Computed values

Compound	Space group	Functional	Result
As₄GeTe₇	P3̄m1, trigonal	DFT-HSE06	theoretical bandgap 0.31 eV
SbSr	P6̄m2, hexagonal	DFT-r2SCAN	theoretical bandgap 0.00 eV
CrF₃MnO₅Os₂	Pmn2₁, orthorhombic	DFT-r2SCAN	maximum local magnetic moment 4.21 Bohr magnetons; magnetization 0.00 T; absolute spin polarisation at the Fermi level 0.0 %; energy change from FM to the most stable non-FM ordering -13 meV per magnetic atom
CaP₂Zn₂	P3̄m1, trigonal	r2SCAN+rVV10	bulk modulus 77 GPa